Formula, Case, Theory, Remark, Result
hafnium-alloyed rutile TiO2 containing 1 Hf in place of Ti per 8 formula units, "(110) film at +2% biaxial strain, space group Cm, the ideal rutile cell's axes a ≤ b, single domain at 0 K and fixed strain", DFT (PBEsol), "the same calculation in r2SCAN+rVV10 missed its lab check; functionals disagree on whether it's polar; for one orientation of the dopants; the cell is polar, so this may be a frozen ferroelectric's response; undoped rutile TiO2 comes out much too soft", effective dielectric constant perpendicular to the film plane over a ±1 MV/cm field range 93.7; out-of-plane induced polarization at 1 MV/cm 8.21 μC/cm²; electrostatic energy density stored at 1 MV/cm along the film normal 4.04 J/cm³
rock-salt MgO with 4 Be for Mg in 16 formula units, "one quasi-random cell, stress-free, space group P1, pseudocubic axes a ≤ b ≤ c, single domain at 0 K and fixed strain", r2SCAN+rVV10 with PBEsol's Born charges and ε∞, "not checked against measurements; r2SCAN+rVV10 misses the rise in permittivity seen in real (Be,Mg)O films", "ΔD/(ε_0 ΔE) along c between E = ±1 MV/cm 9.95; P_ind (1 MV/cm, c axis, stiffer polarity) 0.79 μC/cm²; charged energy density at 1 MV/cm along c, in the less polarisable sense 0.39 J/cm³; field-induced polarisation along c at 1 MV/cm, softer sense 0.79 μC/cm²; energy stored per unit volume at 1 MV/cm with the field along c in the more easily polarised sense 0.40 J/cm³"
perovskite-phase SrTiO3 with Ba occupying 1 of the Sr sites in 4 formula units, "(111) film clamped to the lattice of SrRuO3, space group Pm, pseudocubic axes a ≤ b ≤ c, single domain at 0 K and fixed strain", DFT (PBEsol), "the same calculation in r2SCAN+rVV10 missed its lab check; functionals disagree on how polar it is; for one orientation of the dopants; seems to include a switch that may be irreversible; the cell is polar, so this may be a frozen ferroelectric's response; omits the quantum motion that keeps real SrTiO3 non-polar", effective dielectric constant perpendicular to the film plane over a ±1 MV/cm field range 357; induced OOP polarization at 1 MV/cm (dielectrically stiffer sense) 7.46 μC/cm²; energy-storage density W at 1 MV/cm normal to the film in the stiffer sense 3.39 J/cm³
perovskite compound SrSnO3, "(110) film at 0% biaxial strain, space group P-1, pseudocubic axes a ≤ b, single domain at 0 K and fixed strain", DFT (PBEsol), not checked against measurements; functionals give different space groups, effective dielectric constant perpendicular to the film plane over a ±1 MV/cm field range 17.4; out-of-plane induced polarization at 1 MV/cm 1.45 μC/cm²; electrostatic energy density stored at 1 MV/cm along the film normal 0.72 J/cm³
rutile-phase TiO2 containing 1 Mg in place of Ti and 2 F in place of O per 8 formula units, "lowest arrangement found, stress-free, space group C2/m, the ideal rutile cell's axes a ≤ b, single domain at 0 K and fixed strain", r2SCAN+rVV10 with PBEsol's Born charges and ε∞, this method missed its lab check; undoped rutile TiO2 comes out much too soft, "effective dielectric constant along the b axis over a ±1 MV/cm field range 97.7; induced dielectric polarization P_ind (E ∥ b, 1 MV/cm) 8.56 μC/cm²; dielectric energy density at an applied field of 1 MV/cm in the b direction 3.83 J/cm³"
(100) TiO2/HfO2 SL (anatase), "1 and 1 cation planes in turn, stress-free, space group P21/m, the ideal anatase cell's axes, single domain at 0 K and fixed strain", DFT-LDA, the same calculation in r2SCAN+rVV10 missed its lab check, "ε_r (E ⊥ layers, between ±1 MV/cm) 26.8; field-induced out-of-plane polarization at 1 MV/cm 2.29 μC/cm²; dielectric energy density under a field of 1 MV/cm applied normal to the layers 1.15 J/cm³"
anatase-phase TiO2 with 2 La substituted for Ti and 1 O atom removed in a cell of 12 formula units, "lowest arrangement found, stress-free, space group P1, the ideal anatase cell's axes a ≤ b, single domain at 0 K and fixed strain", r2SCAN+rVV10 with PBEsol's Born charges and ε∞, this method missed its lab check; the anatase cell is partly reconstructed, "a-axis large-signal dielectric constant κ for a ±1 MV/cm field swing 30.0; electric-field-induced polarisation at 1 MV/cm along the stiffer of the ±a directions 2.56 μC/cm²; energy stored per unit volume at 1 MV/cm along a, in the less easily polarised sense 1.28 J/cm³; induced polarization P_ind (1 MV/cm, E ∥ a, softer sense) 2.57 μC/cm²; energy-storage density W at E = 1 MV/cm (E ∥ a, softer sense) 1.29 J/cm³"
rutile TiO2 with 2 Er_Ti and 1 V_O per 8-f.u. cell, "lowest arrangement found, stress-free, space group Imm2, the ideal rutile cell's axes a ≤ b, single domain at 0 K and fixed strain", DFT (PBEsol), the same calculation in r2SCAN+rVV10 missed its lab check; undoped rutile TiO2 comes out much too soft, "ΔD/(ε_0 ΔE) along c between E = ±1 MV/cm 42.6; induced polarization ΔP_c (E ∥ c, 1 MV/cm) 3.68 μC/cm²; energy stored per unit volume in a 1 MV/cm field parallel to c 1.82 J/cm³"
superlattice of alternating rutile TiO2 and ZrO2 layers in the (001) orientation, "1 and 3 cation planes in turn, stress-free, space group Cmmm, the ideal rutile cell's axes a ≤ b, single domain at 0 K and fixed strain", DFT (PBEsol), the same calculation in r2SCAN+rVV10 missed its lab check; undoped rutile TiO2 comes out much too soft, "ε_r (E ⊥ layers, between ±1 MV/cm) 87.3; field-induced out-of-plane polarization at 1 MV/cm 7.65 μC/cm²; dielectric energy density under a field of 1 MV/cm applied normal to the layers 3.73 J/cm³"
"SrHfO3 (perovskite, 8 f.u.) with 1 Mg-for-Hf and 2 Ta-for-Hf substitutions", "lowest arrangement found, stress-free, space group P-1, pseudocubic axes a ≤ b ≤ c, single domain at 0 K and fixed strain", DFT (PBEsol), not checked against measurements, a-axis large-signal dielectric constant κ for a ±1 MV/cm field swing 34.5; field-induced polarization along a at 1 MV/cm 2.97 μC/cm²; energy storage density at 1 MV/cm along the a axis 1.48 J/cm³
Ruddlesden-Popper form of Sr2HfO4, "stress-free, space group P42/ncm, the ideal Ruddlesden-Popper cell's axes a ≤ b, single domain at 0 K and fixed strain", r2SCAN+rVV10 with PBEsol's Born charges and ε∞, not checked against measurements, "effective dielectric constant along the b axis over a ±1 MV/cm field range 22.3; induced dielectric polarization P_ind (E ∥ b, 1 MV/cm) 1.88 μC/cm²; dielectric energy density at an applied field of 1 MV/cm in the b direction 0.94 J/cm³"
perovskite compound CaSnO3, "stress-free, space group Pnma, pseudocubic axes a ≤ b ≤ c, single domain at 0 K and fixed strain", DFT (PBEsol), not checked against measurements, a-axis large-signal dielectric constant κ for a ±1 MV/cm field swing 25.5; field-induced polarization along a at 1 MV/cm 2.17 μC/cm²; energy storage density at 1 MV/cm along the a axis 1.09 J/cm³